Compound	System	Theory	Remark	Reaction enthalpy ΔH_r at T = 298 K [kJ mol⁻¹]	Reaction Gibbs free energy at 298 K and 1 bar [kJ mol⁻¹]	Reaction Gibbs free energy at 500 K and 1 bar [kJ mol⁻¹]	Reaction Gibbs free energy at 700 K and 1 bar [kJ mol⁻¹]
gas-phase reaction CoCl2(tmeda) + H2O → CoCl(OH)(tmeda) + HCl	tmeda: tetramethylethylenediamine	ωB97M-V//PBE0-D3(BJ)	not checked against measurements	100.1	99	97	95